First-principles data

formula; space group; case; theory; remark; result
amorphous indium-gallium oxide (3:1 In:Ga); -; "O atom (bonded to 2 In and 1 Ga; 3.23 Å from the defect) at an O vacancy (charge 0; the missing O was bonded to 3 In; nearest metals In at 1.8 Å, In at 2.2 Å, In at 2.3 Å, In at 2.8 Å and Ga at 3.8 Å)"; r²SCAN; "such values missed their lab check; a learned potential made the glass"; "oxygen-17 quadrupolar coupling C_Q 4.87 MHz; electric field gradient asymmetry parameter 0.67"
amorphous InGaZnO₄ (a-InGaZnO₄); -; "O atom (neighbours Zn at 1.86 Å (which has 3 O), Ga at 1.87 Å (4 O), Ga at 1.91 Å (4 O); 2.46 Å from the defect) at an O vacancy (charge 0; the missing O was bonded to 2 Ga and 2 Zn; nearest metals Ga at 1.4 Å, Zn at 1.6 Å, Zn at 2.3 Å, Ga at 2.4 Å and Zn at 3.5 Å)"; HSE06 on r²SCAN geometries; "such values missed their lab check; a learned potential made the glass"; "oxygen-17 quadrupolar coupling C_Q 5.15 MHz; electric field gradient asymmetry parameter 0.11"
monoclinic HfO₂; -; Ti replacing Hf, q = 0; r²SCAN; -; "average Bader charge of 2 Hf atoms 3.5 Å from the defect center 2.65 e; QTAIM charge of a single Hf atom 3.6 Å away from the defect centre 2.65 e; QTAIM charge of a single O atom 3.7 Å away from the defect centre -1.29 e; QTAIM charge of a single Hf atom 3.8 Å away from the defect centre 2.65 e; QTAIM charge of a single Hf atom 3.9 Å away from the defect centre 2.65 e; QTAIM charge of a single O atom 4.4 Å away from the defect centre -1.35 e"
surface reaction HCHO_ads → CH₂_ads + O_ads on single-crystal Ir(111); -; -; RPBE//rev-vdW-DF2; not checked against measurements; reaction energy at infinite separation of the adsorbed species -0.14 eV
gaseous AuCl(C2H4); -; name: chloro(ethylene)gold; ωB97X-D3(BJ); -; "Hirshfeld charge q(Au) 0.30 e; Hirshfeld charge q(Cl) -0.37 e; q_Hirshfeld(C2H4) 0.07 e"
gaseous SiMeBr2⁻; -; singlet, anion of: dibromo(methyl)silicon; ωB97X-D3(BJ); -; "R_Si–C 1.921 Å; silicon–bromine distance (centre to ligand) 2.391 Å; angle Br-Si-Br 99 °; angle between the Si–Br and Si–C bonds 95 °"
polar orthorhombic (Pca21) HfO2 with Ta on 6.25% of the cation sites and N on 3.12% of the anion sites; -; stress-free, one quasi-random Hf30Ta2O62N2 cell, single domain, axis 1 the long one and 3 along the polarization as counted from fluorite; DFT-LDA; not checked against measurements; "stiffness tensor element c44 96 GPa; stiffness tensor element c55 101 GPa; stiffness tensor element c66 143 GPa"
Si₀.₅Ge₀.₅(100) with all dimers as OH–Si–Ge–H, alternating in orientation along the row; -; "O atom (in CO2; bonded to C, and to Si of the surface) of reacted CO2 (inserted into a surface Ge-Si bond), coverage 0.82 × 10¹⁴ cm⁻²"; r²SCAN ΔSCF on r²SCAN+rVV10 geometries; "not checked against measurements; one random arrangement of the alloy; other products may be lower"; "ΔBE(O 1s) vs. O bonded to C in CO₂(g) -4.81 eV; initial-state term of ΔE_B(O 1s) relative to O attached to C in CO₂ gas -1.37 eV; final-state contribution to the O 1s core-level shift relative to O bonded to C in gas-phase CO₂ -3.44 eV"
wurtzite CoO(0001) with 5.7 bridging OH per nm² (a model of cobalt's native oxide) versus amorphous SiO2 with 4.1 OH per nm²; -; initial uptake of tetrakis(dimethylamido)molybdenum with no inhibitor, partial pressure of the precursor: 10 Pa; transition-state theory on optB88-vdW//r²SCAN+rVV10 (no better than guessing on published processes); "r2SCAN+rVV10 missed its lab check on sticking probabilities; first steps on ideal surfaces, not a film's selectivity; one patch of a glass that a learned potential made; the slab has a lower form; this approach missed its lab check on selectivity; this method nearly closes the oxide's gap; uptake on SiO2 may be too high"; "decimal log of the ratio of uptake rates on oxidized Co and on SiO₂ at 150 °C 0.0; decimal log of the ratio of uptake rates on oxidized Co and on SiO₂ at 250 °C 0.0; decimal log of the ratio of uptake rates on oxidized Co and on SiO₂ at 350 °C 0.0"
outward C diffusion at PtSi(011) (Si-terminated); -; axes b < a < c, 1.3 C atoms/nm², from its most stable site up to 2.37 Å deep to that on the surface; rev-vdW-DF2 + harmonic transition-state theory; "not checked against measurements; a host atom moved far off its site; the saddle leads to a state with a displaced host atom"; "rate constant at 200 °C expressed as log₁₀(k/s⁻¹) 7.0; rate constant at 300 °C expressed as log₁₀(k/s⁻¹) 8.1; rate constant at 400 °C expressed as log₁₀(k/s⁻¹) 8.8"
RhCl(PF₃)₂* on CH₃-precovered Rh(111), 6.4 CH₃ nm⁻²; -; lateral cell area: 1.57 nm²; r²SCAN+rVV10//rev-vdW-DF2; "the same calculation in rev-vdW-DF2 missed its lab check on clean surfaces; it may split as it lands; the slab's lower magnetic state isn't used"; coverage-induced change in adsorption energy from the clean surface (positive if weaker) 0.78 eV
Mo(HF)(NH)F₃* dissociation to Mo(NH)F₃* + HF* on β-Mo₂N(001) (Mo/N termination); -; -; optB88-vdW//rev-vdW-DF2; the same calculation in rev-vdW-DF2 missed its lab check; activation energy (E_a) relative to the adsorbed reactant state 0.10 eV
bare C54-TiSi2(001); -; "reaction [C6H5N]H* + Hf(NMe2)4 → [C6H5N]Hf(NMe2)3* + HNMe2 (Hf(NMe2)4 = tetrakis(dimethylamido)hafnium) at a full inhibitor layer of aniline (bound by aniline → C6H6N* + H*; 4.5 per nm²), less one molecule per cell,, 1.57 nm² cell, gas at 10 Pa"; transition-state theory on optB88-vdW//r²SCAN+rVV10; "not checked against measurements; other bonds change too; the slab has a lower form; with estimated vibrations"; log10 of the reaction probability per surface collision at 250 °C -18.8
CuAl2; I4/mcm; free-standing 0.57 nm thick (110) film, 5 atomic layers, both faces Al-terminated and cut 1.35 Å above the next Al layer, with 4.9 Cl atoms/nm² adsorbed in an ordered layer on the top face; r²SCAN; this method missed its lab check on elements' work functions; average work function of the top and bottom surfaces 4.46 eV
gaseous Mo(CO)2(NH3); -; name: amminedicarbonylmolybdenum; ωB97X-D3(BJ); a ground state's spin is unsure; "molybdenum–carbon distance (centre to ligand) 1.872 Å; R_Mo–N 2.245 Å; angle C-Mo-C 85 °; angle between the Mo–C and Mo–N bonds 96 °"
reaction FeI(CO)₂(g) + e⁻ → Fe(CO)₂⁺(g) + I(g) + 2e⁻; -; -; CCSD(T)//ωB97X-D3(BJ); not checked against measurements; reaction threshold energy from thermochemistry at 0 K 9.45 eV